Computed values

Crystal, Case, Theory, Remark, Thermochemical reaction threshold ΔE(0 K) [eV]
NH⁻ formation from gaseous HNC by electron-induced ion-pair dissociation with loss of C⁺, parent molecule: hydrogen isocyanide, PBE0-D3(BJ)//ωB97X-D3(BJ), not checked against measurements, 20.25
reaction WCl3(g) + e⁻ → WCl2⁺(g) + Cl(g) + 2e⁻, -, ωB97M-V//ωB97X-D3(BJ), not checked against measurements, 12.50
electron-impact fragmentation of SnH2(CO) gas into the cation SnH(CO)⁺ and the atomic anion H⁻, -, CCSD(T)//ωB97X-D3(BJ), not checked against measurements, 8.89
gas-phase ion-pair formation e⁻ + Si(NMe2)(OEt) → Si(NMe2)⁺ + OEt⁻ + e⁻, -, ωB97M-V//ωB97X-D3(BJ), not checked against measurements, 9.28
gas-phase dissociative electron attachment e⁻ + EtNH2 → CH3CHNH2 + H⁻, parent molecule: ethylamine, r2SCAN-D4//ωB97X-D3(BJ), not checked against measurements, 2.95
gas-phase dissociative ionization e⁻ + InMe2(NH3) → InMe2⁺ + NH3 + 2 e⁻, -, CCSD(T)//ωB97X-D3(BJ), not checked against measurements, 6.37
the gas-phase dissociative ionization e⁻ + SiF3(OH) → SiF2(OH)⁺ + F + 2 e⁻, -, CCSD(T)//ωB97X-D3(BJ), not checked against measurements, 15.30
gas-phase dissociative electron attachment e⁻ + GeCl(OEt) → GeCl + OEt⁻, -, PBE0-D3(BJ)//ωB97X-D3(BJ), not checked against measurements, 2.27
the gas-phase dissociative ionization e⁻ + CF3CF=CH2 → CF3CFCH + H⁺ + 2 e⁻, "parent molecule: 2,3,3,3-tetrafluoropropene", B2GP-PLYP-D3(BJ)//ωB97X-D3(BJ), this method's mean absolute error is over its lab check's limit, 18.46
gas-phase ion-pair formation e⁻ + MoO(Me-amd) → Mo(Me-amd)⁺ + O⁻ + e⁻, "Me-amd: N,N'-dimethylacetamidinato", PBE0-D3(BJ)//ωB97X-D3(BJ), not checked against measurements, 10.78
gas-phase dissociative ionization e⁻ + Hf(OEt)4 → Hf(OEt)3⁺ + OEt + 2 e⁻, -, PBE0-D3(BJ)//ωB97X-D3(BJ), not checked against measurements; a structure keeps a stray imaginary mode, 10.66
gas-phase electron-impact dissociative ionization PHF2 + e⁻ → H⁺ + PF2 + 2e⁻, -, r2SCAN-D4//ωB97X-D3(BJ), not checked against measurements, 16.61
SiH3⁺ + TeCl + 2e⁻ fragmentation channel of gas-phase Te(SiH3)Cl under electron impact, -, CCSD(T)//ωB97X-D3(BJ), not checked against measurements, 10.58
gas-phase electron-impact dissociative ionization CH2BrI + e⁻ → Br⁺ + CH2I + 2e⁻, -, r2SCAN-D4//ωB97X-D3(BJ), -, 14.42
dissociative ionization of gaseous La(OH)2 to La(OH)⁺ + OH + 2e⁻ by electron impact, -, ωB97M-V//ωB97X-D3(BJ), not checked against measurements, 10.46
dissociative electron capture by gaseous WH2Cl4 to give WHCl4 + H⁻, -, CCSD(T)//ωB97X-D3(BJ), not checked against measurements, 1.30
the gas-phase dissociative electron attachment e⁻ + TaOF2 → TaOF + F⁻, -, r2SCAN-D4//ωB97X-D3(BJ), not checked against measurements, 3.52
gas-phase dissociative ionization e⁻ + CH2NMe2 → NMe2⁺ + CH2 + 2 e⁻, parent molecule: dimethylaminomethyl radical, CCSD(T)//ωB97X-D3(BJ), "not checked against measurements; a ground state's spin is unsure; the ion is taken intact, though it has a lower isomer", 13.02
reaction CH2ClCH2Cl(g) + e⁻ → CH2Cl⁺(g) + CH2Cl⁻(g) + e⁻, "parent molecule: 1,2-dichloroethane", ωB97M-V//ωB97X-D3(BJ), not checked against measurements, 11.68
gas-phase dissociative electron attachment e⁻ + InMe2Cl → InMe2 + Cl⁻, -, PBE0-D3(BJ)//ωB97X-D3(BJ), not checked against measurements, 0.76
reaction HfCl(OH)2(g) + e⁻ → Hf(OH)2⁺(g) + Cl(g) + 2e⁻, -, r2SCAN-D4//ωB97X-D3(BJ), not checked against measurements, 11.76
reaction GeH2(g) + e⁻ → GeH⁺(g) + H(g) + 2e⁻, -, CCSD(T)//ωB97X-D3(BJ), not checked against measurements, 10.69
electron-impact fragmentation of TaO2Cl gas into the cation TaOCl⁺ and the atomic anion O⁻, -, B2GP-PLYP-D3(BJ)//ωB97X-D3(BJ), not checked against measurements, 13.54
the gas-phase dissociative electron attachment e⁻ + SiF(OEt) → Si(OEt) + F⁻, -, B2GP-PLYP-D3(BJ)//ωB97X-D3(BJ), not checked against measurements, 3.09